Q: What does r2SCAN meta-GGA give for Li₇N₂H (R3̄m)?
A: The ab-plane hole mass is 1.1 m0.

Q: What does r2SCAN meta-GGA give for MgAu₅Te (P4/mmm)?
A: The average interband contribution to Im(ε) in the 800–2500 nm range is 42.

Task: estimate the r2SCAN meta-GGA result for Ba₂SrRuO₆ (Fm3̄m).
Answer: Ru–O nearest-neighbor distance 1.91 Å, Sr–O nearest-neighbor distance 2.36 Å and Ba–O nearest-neighbor distance 3.03 Å

Task: estimate the r2SCAN meta-GGA result for ZrTi₃Pd₁₂ (P4/mmm).
Answer: V_zz at the Zr nucleus 0.12 ×10²¹ V/m², η_Q(Zr) 0.00, Zr quadrupolar coupling magnitude 0.496 MHz and maximum zirconium nuclear quadrupole resonance (NQR) frequency 0.149 MHz